Tl2MgSiS4 (I-42m, No. 121) by rMGGAC -> electron band mass 0.29 m_e
LuBr2Cl (P1, No. 1), on the lattice of InBr2Cl by r²SCAN+rVV10 -> lowest zone-centre optic mode frequency (negative when imaginary) 52.19 cm⁻¹
BaAgZnIn (R3m, No. 160) by HSE06 hybrid DFT -> heat of formation -0.27 eV atom⁻¹
FeRuAl4 (Cmmm, No. 65) by r2SCAN meta-GGA -> atomic volume 13.1 Å^3/atom
MgHfIrIn (F-43m, No. 216) by DFT (PBEsol) -> highest Gamma-point phonon wavenumber of the calculated cell 302.6 cm⁻¹
BaAgBiSeS2 (Pm, No. 6) by HISS (remark: doubtful) -> direction-averaged hole mass m_h (harmonic mean) 1.888 m_e
Cr3Ge (Pm-3n), -1.5% biaxial strain in the (111) plane by r2SCAN meta-GGA -> lowest zone-centre optic mode frequency (negative when imaginary) 164.4 cm⁻¹
Li4BaBi2 (R-3m, No. 166) by PET-OMAD-S (machine-learned potential) -> bulk elastic modulus 27 GPa
PbLa2SnO6 (R3, No. 146) by DFT-LDA -> atomic volume 15.5 Å^3/atom
AgAl7 (Cmmm, No. 65) by PET-OMAD-S (machine-learned potential) -> bulk elastic modulus 81 GPa
InFeF6 (P-1) by r2SCAN meta-GGA (remark: doubtful) -> electron band mass 8.69 m_e
CaZnIn (I4/mmm, No. 139) by rMS-RPBEl -> atomic volume 25.9 Å^3/atom
ZrGa2In (P4/mmm, No. 123) by DFT-LDA -> atomic volume 18.0 Å^3/atom
Sn3Pb3Si2 (P3m1), +0.5% biaxial strain in the (0001) plane by r2SCAN meta-GGA -> atomic volume 33.5 Å^3/atom
CuPt4 (I4/m, No. 87), +0.8% biaxial strain in the (001) plane by DFT (PBEsol) -> atomic volume 14.4 Å^3/atom
BaGaAlSe4 (P4/nbm, No. 125), +1.5% biaxial strain in the (001) plane, other dimensions held by HSE06 hybrid DFT -> average nearest-neighbor distance 2.556 Å, min. Al–1NN distance 2.399 Å, longest Al–neighbour distance in the first coordination sphere 2.399 Å
Li2ScGaTe4 (I-4) by DFT (PBEsol) -> static dielectric constant 9.7
NaGaAs (C2/m, No. 12), at 3 GPa by MN15-L -> computed direct band gap 1.003 eV
SrAuAs (P-6m2, No. 187) by AM05 (remark: without LO-TO splitting) -> highest-frequency Γ mode without LO–TO splitting 180 cm⁻¹
AlSb (F-43m), +0.75% biaxial strain in the (110) plane by HSE06 hybrid DFT -> computed band gap 1.74 eV; vs experimental value: unstrained AlSb (zincblende, F-43m): band gap 1.62 eV
SnSi7 (Cmm2) by r2SCAN meta-GGA -> atomic volume 22.9 Å^3/atom
TaWRu4Pt2 (I4/mmm) by r2SCAN meta-GGA -> atomic volume 14.5 Å^3/atom
Ta2Mo3C2N3 (P3m1, No. 156) by SevenNet-l3i5 (machine-learned potential) -> atomic volume 10.6 Å^3/atom
K2GaCl5 (I4mm, No. 107) by DFT (PBEsol) -> atomic volume 28.7 Å^3/atom
CsKBrI (R3m), -1% uniaxial strain along [0001] by r2SCAN meta-GGA (remark: without LO-TO splitting) -> highest-frequency Γ mode without LO–TO splitting 112 cm⁻¹
Mg2InN (R-3m) by HSE06 hybrid DFT -> single-crystal elastic constant C13 13.56 GPa, single-crystal elastic constant C33 111.8 GPa, single-crystal elastic constant C44 12.79 GPa, ν_H 0.274
Cu2MgSiSeSTe2 (Cm, No. 8) by MS2 -> electron band mass 0.21 m_e
Ag2CuSn (Imm2, No. 44) by WC (remark: doubtful: it includes the strain energy of another functional's geometry) -> heat of formation 0.06 eV atom⁻¹
rhombohedral LiNbO3 (R3c, No. 161) by HSE06 hybrid DFT -> computed direct band gap 5.111 eV; vs experimental value: smallest direct gap 3.8 eV (single crystal, optical absorption)
Ru2IrNi2Al5 (P4mm) by HSE06 hybrid DFT -> electronic density of states near the Fermi level (within about 0.2 eV) 0.265 states/eV per atom
hexagonal WSi2, +2% biaxial strain in the (10-10) plane, other dimensions held by DFT (PBEsol) -> E_strained − E_unstrained 18.70 meV atom⁻¹, mean in-plane normal stress in the tension-positive convention 10.72 GPa
KMgBiCl6 (P312, No. 149) by DFT (PBEsol) -> lowest zone-centre optic mode frequency (negative when imaginary) 33.24 cm⁻¹, mean clamped-ion dielectric constant 3.061, long-wavelength index of refraction (isotropic average) 1.750, Δn (n_e − n_o) -0.155